Calculated properties

compound	symmetry	method	remark	result
Sr3P4(010) grown on Si(110)	-	r²SCAN+rVV10 with HSE06 band edges	-	valence band offset of Sr3P4 with respect to Si -0.431 eV; conduction band offset of Sr3P4 with respect to Si -0.0464 eV
SrN2O6(100) grown on RuS2(100)	-	r²SCAN+rVV10 with HSE06 band edges	-	valence band offset of SrN2O6 with respect to RuS2 -2.86 eV; conduction band offset of SrN2O6 with respect to RuS2 1.17 eV
CaZn2As2(10-11) grown on Cu2CdGeS4(010)	-	r²SCAN+rVV10 with HSE06 band edges	-	valence band offset of CaZn2As2 with respect to Cu2CdGeS4 1.41 eV; conduction band offset of CaZn2As2 with respect to Cu2CdGeS4 0.922 eV
Zr(0001)/cubic ZrO2(111) interface	-	r²SCAN+rVV10	-	minimum atom–atom distance between film and substrate 2.23 Å; dipole-induced potential shift at the interface 0.553 eV
BaTi2O5(10-1)/Th2N2Te(103) interface	-	r²SCAN+rVV10	-	work of separation 1.76 J/m²; minimum atom–atom distance between film and substrate 1.89 Å; dipole-induced potential shift at the interface -0.160 eV
Mg2Ge(111) grown on WSe2(0001)	-	r²SCAN+rVV10 with HSE06 band edges	-	valence band offset of Mg2Ge with respect to WSe2 1.14 eV; conduction band offset of Mg2Ge with respect to WSe2 0.143 eV
SnSe on SnS2	-	r²SCAN+rVV10 with HSE06 band edges	unreliable, as it has next to no gap; this method failed a lab check: barrier for holes	valence band offset of SnS2 with respect to SnSe -2.02 eV
Y2ZrN3 (yttrium zirconium nitride)	P-3m1, #164	r2SCAN	-	ΔHf -2.0 eV/atom
TiO2(110) [P42/mnm] grown on NaHoS2(0001)	-	r²SCAN+rVV10 with HSE06 band edges	4f levels left out	valence band offset of TiO2 with respect to NaHoS2 -2.67 eV; conduction band offset of TiO2 with respect to NaHoS2 -2.41 eV
P6/mmm YSi2(10-10) on P42/nmc ZrO2(001)	-	r²SCAN+rVV10	this method failed a lab check: work of separation	work of separation 1.05 J/m²
PtTe2/MoSe2 heterobilayer	-	r²SCAN+rVV10 with HSE06 band edges	-	conduction band offset of PtTe2 with respect to MoSe2 -0.159 eV
SiO2(101) [I-42d] grown on CaMg2Bi2(10-11)	-	r²SCAN+rVV10 with HSE06 band edges	-	valence band offset of SiO2 with respect to CaMg2Bi2 -5.79 eV; conduction band offset of SiO2 with respect to CaMg2Bi2 1.47 eV